Calculated properties

At the r²SCAN level, zincblende CuBr shows a mass density of 5.27 g/cc and an E$_{coh}$ per atom of 2.94 eV atom⁻¹. As measured, it has a density of 5.05 g/cm³ and a cohesive energy of 2.9 eV per atom. According to GGA-PBEsol, Fe1 Pa7 (Cmcm) has a mass density of 15.63 g/cc and a N(E$_{F}$) of 1.68 per eV per atom. At the r²SCAN level, Na3PO4 (Pnma) shows a mass density of 2.48 g/cc, a decomposition energy (negative if stable) of 15 meV/atom and an E$_{coh}$ per atom of 4.60 eV atom⁻¹. In experiments on Na3PO4 (P-421c), the cohesive energy is 3550.7 kJ/mol, or 4.6 eV per atom (enthalpy of atomisation at 298.15 K). At the r²SCAN level, Li1 Pt2 Zn1 (R3m) shows a mass density of 13.52 g/cc, a decomposition energy (negative if stable) of 143 meV/atom, an E$_{coh}$ per atom of 4.11 eV atom⁻¹ and a N(E$_{F}$) of 0.46 per eV per atom. According to r²SCAN, TaBO4 (I41/amd) has a mass density of 8.00 g/cc, a decomposition energy (negative if stable) of -68 meV/atom and an E$_{coh}$ per atom of 7.18 eV atom⁻¹. In the lab, it shows a density of 7.86 g/cm³ (behierite). At the r²SCAN level, ScNi2In (Fm-3m) shows a mass density of 7.65 g/cc, a decomposition energy (negative if stable) of 7 meV/atom, an E$_{coh}$ per atom of 4.39 eV atom⁻¹ and a N(E$_{F}$) of 0.58 per eV per atom. According to vdW-DF3-opt2, ScOBr (Pmmn) has a mass density of 3.88 g/cc and a decomposition energy (negative if stable) of -33 meV/atom. According to r²SCAN, Ge1 O4 Ti1 (I$\bar{4}$m2) has a mass density of 4.62 g/cc and a decomposition energy (negative if stable) of 56 meV/atom. According to r²SCAN, O9 Ti3 Y2 (P2$_{1}$/m) has a mass density of 4.65 g/cc, a decomposition energy (negative if stable) of 22 meV/atom and an E$_{coh}$ per atom of 6.98 eV atom⁻¹. At the r2SCAN+rVV10 level, Ba1 Cl6 Cs2 Mg1 (Fm$\bar{3}$m) shows a mass density of 3.30 g/cc, a decomposition energy (negative if stable) of 50 meV/atom and an E$_{coh}$ per atom of 3.85 eV atom⁻¹. According to r²SCAN, Ir1 Mo1 Ti2 (Fm$\bar{3}$m) has a mass density of 10.59 g/cc, a decomposition energy (negative if stable) of -31 meV/atom, an E$_{coh}$ per atom of 6.21 eV atom⁻¹ and a N(E$_{F}$) of 0.94 per eV per atom. At the r²SCAN level, Cu1 Ge2 La1 Mn1 (P4/nmm) shows a mass density of 7.06 g/cc, a decomposition energy (negative if stable) of 7 meV/atom, an E$_{coh}$ per atom of 4.38 eV atom⁻¹ and a N(E$_{F}$) of 0.42 per eV per atom. At the r²SCAN level, CaPd2As2 (I4/mmm) shows a mass density of 7.07 g/cc, a decomposition energy (negative if stable) of 10 meV/atom, an E$_{coh}$ per atom of 4.00 eV atom⁻¹ and a N(E$_{F}$) of 0.35 per eV per atom. According to r²SCAN, P1 Pd1 Zr4 (P4/mcc) has a mass density of 7.18 g/cc, a decomposition energy (negative if stable) of 67 meV/atom, an E$_{coh}$ per atom of 5.83 eV atom⁻¹ and a N(E$_{F}$) of 0.84 per eV per atom. According to r2SCAN+D4, I-Cu$_{2}$WSe$_{4}$ has a mass density of 6.26 g/cc and a decomposition energy (negative if stable) of -11 meV/atom. At the r²SCAN level, ordered Cs$_{0.2}$Li$_{0.8}$Cl (Cmmm) shows a mass density of 2.51 g/cc, a decomposition energy (negative if stable) of 22 meV/atom and an E$_{coh}$ per atom of 3.44 eV atom⁻¹. At the r²SCAN level, Mg2 Ni1 Y1 (Cmcm) shows a mass density of 3.94 g/cc, a decomposition energy (negative if stable) of 8 meV/atom, an E$_{coh}$ per atom of 3.26 eV atom⁻¹ and a N(E$_{F}$) of 0.58 per eV per atom. According to r2SCAN+rVV10, Bi1 Cl6 Ga1 (P1) has a mass density of 3.59 g/cc, a decomposition energy (negative if stable) of 12 meV/atom and an E$_{coh}$ per atom of 2.96 eV atom⁻¹. According to r²SCAN, Na2 Ra1 (P6$_{3}$/mmc) has a mass density of 3.02 g/cc, a decomposition energy (negative if stable) of -8 meV/atom, an E$_{coh}$ per atom of 1.22 eV atom⁻¹ and a N(E$_{F}$) of 0.65 per eV per atom. According to r²SCAN, P1 S3 Y3 (Pm$\bar{3}$m) has a mass density of 3.83 g/cc, a decomposition energy (negative if stable) of 106 meV/atom and an E$_{coh}$ per atom of 5.67 eV atom⁻¹. At the r²SCAN level, Cr1 Li1 O4 Rb1 (P31c) shows a mass density of 3.02 g/cc, a decomposition energy (negative if stable) of -11 meV/atom and an E$_{coh}$ per atom of 4.61 eV atom⁻¹. According to r²SCAN, Eu3 O5 Si1 (P4/ncc) has a mass density of 7.36 g/cc, a decomposition energy (negative if stable) of 23 meV/atom and an E$_{coh}$ per atom of 5.99 eV atom⁻¹. According to rev-vdW-DF2, PbSnI4 (Pmm2) has a mass density of 5.43 g/cc and a decomposition energy (negative if stable) of 40 meV/atom. At the r²SCAN level, Ag4 Ca4 K7 Li4 (I4/mmm) shows a mass density of 1.90 g/cc, a decomposition energy (negative if stable) of 32 meV/atom, an E$_{coh}$ per atom of 1.79 eV atom⁻¹ and a N(E$_{F}$) of 0.60 per eV per atom.